Simulation summary

| Formula | Space group | Method | Elastic stiffness constant C24 [GPa] | Elastic stiffness constant C25 [GPa] | Elastic stiffness constant C26 [GPa] | Elastic stiffness constant C34 [GPa] | Elastic stiffness constant C35 [GPa] | Elastic stiffness constant C36 [GPa] |
|---|---|---|---|---|---|---|---|---|
| YbMoO4Cl | #2 | r2SCAN | -0.7 | 5.0 | -15.9 | -3.5 | 2.8 | 11.7 |